Calculations on the reaction [CH3O3S]* + HfCl4 → Cl* + [CH3O3S]HfCl3 at a full inhibitor layer of methanesulfonic acid (bound by MeSO3H + NH2* → CH3SO3* + NH3; 3.4 per nm²) on amorphous Si3N4 with 4.3 NH2 and 4.3 NH per nm² (1.16 nm² cell) with ωB97M-V//r2SCAN+rVV10 (remark: not checked against measurements; its edge-sharing tetrahedra may be unusually reactive; one patch of a glass that a learned potential made; the slab has a lower form) yield a ΔE_rxn (separated reactants → adsorbed products) of -0.67 eV and an E(separated products) − E(separated reactants) of 0.43 eV.

Calculations on the reaction ZnEt2 → ZnEt* + Et* (dissociative adsorption) on Ru(0001), with a quarter layer of O in hcp hollows (2×2) (1.01 nm² cell) with r2SCAN+rVV10 (remark: not checked against measurements) yield a reaction energy relative to the separated reactants of -2.12 eV and an energy change from the separated reactants to the product, at the best site located of -2.19 eV.

Calculations on hydrogen transfer from adsorbed BHN(C(CH3)(NCH3))(CH3) to the Ni(111) surface leaving adsorbed BN(C(CH3)(NCH3))(CH3) with rev-vdW-DF2 (remark: not checked against measurements) yield a ΔE_rxn (species adsorbed separately) of -0.39 eV.

Calculations on the reaction CCHCHC(C)C* → CCHCHCC* + C* on Ir(211) with RPBE//rev-vdW-DF2 (remark: not checked against measurements) yield a ΔE_rxn (species adsorbed separately) of -0.02 eV.

Calculations on the reaction Mo(CO)6 → Mo(CO)5* + CO* on clean (111) facet of Pt (1.07 nm² supercell) with RPBE//r2SCAN+rVV10 (remark: not checked against measurements; its electronic state is in doubt) yield an annealed-surface reaction energy, separated reactants to adsorbed products of -0.99 eV.

With r2SCAN+rVV10//rev-vdW-DF2, we obtain for the reaction Ti(CH3)(Cp)* → Ti(Cp)* + CH3* on Al-terminated Al3Ti(110) (remark: this method puts whole depositions too far uphill) a ΔE_rxn (species adsorbed separately) of -0.28 eV.

With rev-vdW-DF2, we obtain for the reaction HCHO* → HCO* + H* on Al/Ir-terminated IrAl(110) (remark: not checked against measurements) a ΔE_rxn (species adsorbed separately) of -0.54 eV.

Calculations on the reaction TaF5* + H* → TaF4* + HF* on Al-terminated Al3Ta(110) with r2SCAN+rVV10//rev-vdW-DF2 (remark: this method puts whole depositions too far uphill) yield a ΔE_rxn (species adsorbed separately) of 1.38 eV.

With r2SCAN+rVV10//rev-vdW-DF2, we obtain for surface decomposition of SiH2Cl2* to SiH2Cl* + Cl* on the Si termination of Mo5Si3(110) (remark: not checked against measurements) a ΔE_rxn (species adsorbed separately) of -0.88 eV.

With rev-vdW-DF2, we obtain for cyclo[CH(O)CHCHCHCHCH](ads) + O(ads) → cyclo[CCHCH(O)CHCHCH](ads) + OH(ads) on Mo(321) (remark: not checked against measurements) a ΔE_rxn (species adsorbed separately) of 0.72 eV.

Calculations on the reaction Pb (adatom) + Si (top layer) → Pb (top layer) + Si (adatom) (an adatom's exchange into the top layer) on clean Si(001)-(2×1) surface (2.36 nm² surface cell) with rev-vdW-DF2//r2SCAN+rVV10 (remark: not checked against measurements) yield a reaction energy ΔE of 0.33 eV.

Calculations on the reaction Ni(tmeda)Cl* → Ni(tmeda)* + Cl* on Ni/Si-terminated NiSi(111) (tmeda: tetramethylethylenediamine) with r2SCAN+rVV10//rev-vdW-DF2 (remark: this method puts whole depositions too far uphill) yield a ΔE_rxn (species adsorbed separately) of -0.85 eV.

With RPBE//rev-vdW-DF2, we obtain for the reaction MoOCl4* + Si* → MoOCl3* + SiCl* on Si-terminated hexagonal MoSi2(10-11) (remark: this method puts whole depositions too far uphill) a ΔE_rxn (species adsorbed separately) of -0.74 eV.

Calculations on the reaction Ti(CH3CH(CH3)O)(NH)* → Ti(CH3CH(CH3)O)* + NH* on N/Ti-terminated TiN(100) with rev-vdW-DF2 (remark: this method puts whole depositions too far uphill) yield a ΔE_rxn (species adsorbed separately) of 2.48 eV.

Calculations on the β-Mo2N(001) surface reaction Mo(NH)Cl(ad) + H(ad) → Mo(NH)(ad) + HCl(ad) (Mo/N termination) with rev-vdW-DF2 (remark: this method puts whole depositions too far uphill; the program warned about an electronic state) yield a ΔE_rxn (species adsorbed separately) of 2.87 eV.

With r2SCAN+rVV10//rev-vdW-DF2, we obtain for the dissociation of adsorbed Ni(CH2CHCH2)(CH2CHCH) into adsorbed Ni(CH2CHCH2) and CH2CHCH on the Si-terminated NiSi2(111) surface (remark: this method puts whole depositions too far uphill) a ΔE_rxn (species adsorbed separately) of -0.54 eV.

With rev-vdW-DF2//r2SCAN+rVV10, we obtain for the reaction O-[C4H12NSi]* + MoO2Cl2 → O-MoOCl2(O[C4H12NSi])* at a full inhibitor layer of bis(dimethylamino)dimethylsilane (bound by SiMe2(NMe2)2 + H* → SiC4H12N* + C2H7N; 2.1 per nm²), less one molecule per cell, on amorphous SiO2 with 4.1 OH per nm² (1.45 nm² cell) (remark: not checked against measurements; one patch of a glass that a learned potential made; the reference layer relaxed to a lower form; the slab has a lower form) a ΔE_rxn (separated reactants → adsorbed products) of -0.22 eV.

Calculations on the reaction Si-O + H2 → Si-H + H-O of one molecule with one Si-O bond in low-k organosilicate glass (SiCOH) with a 2:3 CH3:Si ratio (Si27C18O45H54 supercell) (lowest obtained in a survey of bonds of the same type) with PBE0-D3(BJ) on r2SCAN+rVV10 geometries (remark: the same calculation in r2SCAN+rVV10 missed its lab check on reaction energies; the glass is a bond-switching model) yield a reaction energy ΔE referenced to the isolated molecule and the bare glass, negative if favorable of 0.76 eV.

With rev-vdW-DF2//r2SCAN+rVV10, we obtain for the reaction HfI4 → HfI3* + I* at a full inhibitor layer of trimethoxy(propyl)silane (bound by Si(nPr)(OMe)3 → SiC5H13O2* + CH2O* + ½ H2; 2.0 per nm²) on bare W(110) (1.48 nm² cell) (remark: not checked against measurements; the inhibitors move aside, over an unknown barrier) a ΔE_rxn (separated reactants → adsorbed products) of -0.97 eV.

With optB88-vdW//rev-vdW-DF2, we obtain for bond scission in SiHN(CH3)2* yielding SiN(CH3)2* + H* on Si-terminated HfSi(210) (axes chosen so that b < c < a) (remark: not checked against measurements) a ΔE_rxn (species adsorbed separately) of 0.26 eV.

With rev-vdW-DF2, we obtain for the decomposition of chemisorbed or physisorbed AlH(CH3)2F to surface-bound AlH(CH3)2 and F on Al/Rh-terminated RhAl(110) (remark: this method puts whole depositions too far uphill; a pose with a barely broken bond is lower; a bond is so stretched that an adsorbate may be little more than its pieces) a ΔE_rxn (species adsorbed separately) of 0.45 eV.

Calculations on NH2N(ads) → NHN(ads) + H(ads) on the Cu(111) surface with optB88-vdW//rev-vdW-DF2 (remark: not checked against measurements) yield a ΔE_rxn (species adsorbed separately) of 0.48 eV.

With HSE06-D3(BJ)//r2SCAN+rVV10, we obtain for the reaction O-H* + Mo(NtBu)2(NMe2)2 → O-Mo(NtBu)2(NMe2)* + HNMe2 (Mo(NtBu)2(NMe2)2 = bis(tert-butylimido)bis(dimethylamido)molybdenum) at a full inhibitor layer of bis(dimethylamino)dimethylsilane (bound by SiMe2(NMe2)2 + H* → SiC4H12N* + C2H7N; 1.8 per nm²) on amorphous Al2O3 film surface with an areal OH density of 7.2/nm² (1.11 nm² supercell) (remark: not checked against measurements; one patch of a glass that a learned potential made; the separated products may be too high; the slab has a lower form) an E(separated products) − E(separated reactants) of 0.21 eV.

With optB88-vdW//rev-vdW-DF2, we obtain for surface decomposition of RuH2(PF3)* to RuH(PF3)* + H* on the Al termination of RuAl(100) (remark: this method puts whole depositions too far uphill) a ΔE_rxn (species adsorbed separately) of 0.71 eV.

With optB88-vdW//rev-vdW-DF2, we obtain for the reaction Ta((CH3)3CN)(N(CH3)2)2* → Ta(N(CH3)2)2* + (CH3)3CN* on Si-terminated TaSi2(10-12) (remark: this method puts whole depositions too far uphill) a ΔE_rxn (species adsorbed separately) of -0.15 eV.

Calculations on the reaction O-[C3H9Si]* + HfCp(NMe2)3 → O-Hf(C5H5)(NMe2)2* + [C3H9Si]NMe2 (HfCp(NMe2)3 = (cyclopentadienyl)tris(dimethylamido)hafnium) at a full inhibitor layer of (dimethylamino)trimethylsilane (bound by SiMe3(NMe2) + H* → SiC3H9* + C2H7N; 2.5 per nm²) on amorphous HfO2 film surface with an areal OH density of 6.7/nm² (1.19 nm² supercell) with ωB97M-V//r2SCAN+rVV10 (remark: not checked against measurements; one patch of a glass that a learned potential made; other bonds change too) yield a ΔE_rxn (separated reactants → adsorbed products) of 0.06 eV.

With rev-vdW-DF2, we obtain for the reaction Hf(N(CH3)2)2(NH)* → Hf(N(CH3)2)2N* + H* on Hf/N-terminated HfN(100) (remark: this method puts whole depositions too far uphill; the program warned about an electronic state) a ΔE_rxn (species adsorbed separately) of -0.07 eV.

Calculations on the reaction Ti(C2H5)CpCl2* → Ti(C2H4)CpCl2* + H* on Al-terminated γ-TiAl(110) with rev-vdW-DF2 (remark: this method puts whole depositions too far uphill) yield a ΔE_rxn (species adsorbed separately) of 0.17 eV.

Calculations on the reaction WO2Cl2* → WO2Cl* + Cl* on Si-terminated tetragonal WSi2(112) with rev-vdW-DF2 (remark: this method puts whole depositions too far uphill) yield a ΔE_rxn (species adsorbed separately) of -0.85 eV.

Calculations on the reaction CH2NH* → CH2* + NH* on Al/Co-terminated CoAl(110) with r2SCAN+rVV10//rev-vdW-DF2 (remark: not checked against measurements; the slab's lower magnetic state isn't used) yield a ΔE_rxn (species adsorbed separately) of -0.15 eV.

Calculations on the etch step (*Si)SiF3 + HF(g) + H2O(g) → *SiH + H2O(g) + SiF4(g) (HF breaking the last Si-Si back bond, with H2O as the proton's relay; once the site has reacted with 2 HF) on Si0.5Ge0.5(100)-(2×1), with one H on each dimer atom (at the Si that starts bonded to F at 1.58, F at 1.59, F at 1.59 and Si at 2.33 Å, whose 2.33 Å bond breaks, 1.22 nm² cell) with HSE06-D3(BJ)//r2SCAN+rVV10 with a ωB97M-V cluster correction (remark: not checked against measurements; may include the relief of strain in an etched pit; one random arrangement of the alloy) yield a net energy change from isolated reactants to isolated products of -1.42 eV, an energy of the adsorbed products relative to the separated reactants of -2.06 eV and a ΔE_des for removal of both gas-phase products of 0.64 eV.

Calculations on surface decomposition of SiHBr3* to SiHBr2* + Br* on the Si termination of TiSi2(111) in the C54 phase with rev-vdW-DF2 (remark: not checked against measurements) yield a ΔE_rxn (species adsorbed separately) of -0.84 eV.